{"formula": "Sc3SbSe2", "sg": "C2/c", "xc": "DFT (r2SCAN)", "compression modulus [GPa]": 79}
{"formula": "Rh2AlGe", "sg": "P4/mmm", "xc": "DFT (r2SCAN)", "compression modulus [GPa]": 204}
{"formula": "Cu5Zr12N18", "sg": "P-62m", "xc": "DFT (r2SCAN)", "compression modulus [GPa]": 179}
{"formula": "LuMg2Ni", "sg": "Cmcm", "xc": "DFT (r2SCAN)", "compression modulus [GPa]": 56}
{"formula": "Mg12Zn3TcTe16", "sg": "I-43m", "xc": "DFT (r2SCAN)", "compression modulus [GPa]": 40}
{"formula": "HT-clinoenstatite magnesium metasilicate", "xc": "DFT (r2SCAN)", "compression modulus [GPa]": 120, "measured": "bulk modulus = 106.9 GPa (high-pressure clinoenstatite, 300 K, isothermal, uncertainty 26 GPa)"}
{"formula": "ScTiNiSi2", "sg": "C2/m", "xc": "DFT (r2SCAN)", "compression modulus [GPa]": 145}
{"formula": "NiAuSn2", "sg": "P-3m1", "xc": "DFT (r2SCAN)", "compression modulus [GPa]": 110}
{"formula": "LiGe10MoTe8Se4", "sg": "P3m1", "xc": "r2SCAN+rVV10", "compression modulus [GPa]": 35}
{"formula": "Re7CN2", "sg": "P6_3/mmc", "xc": "DFT (r2SCAN)", "compression modulus [GPa]": 415}
{"formula": "MnIr2Al4", "sg": "R-3m", "xc": "DFT (r2SCAN)", "compression modulus [GPa]": 168}
{"formula": "Gd2FeN3", "sg": "Immm", "xc": "DFT (r2SCAN)", "compression modulus [GPa]": 178}
{"formula": "Ba4P2S", "sg": "Cc", "xc": "r2SCAN+rVV10", "compression modulus [GPa]": 37}
{"formula": "Zr15WO9N16", "sg": "R3", "xc": "DFT (PBEsol)", "compression modulus [GPa]": 207}
{"formula": "Mn3Ga2C", "sg": "P4132", "xc": "DFT (r2SCAN)", "compression modulus [GPa]": 129}
{"formula": "LaAgOTe", "sg": "P4/nmm", "xc": "DFT (r2SCAN)", "compression modulus [GPa]": 67}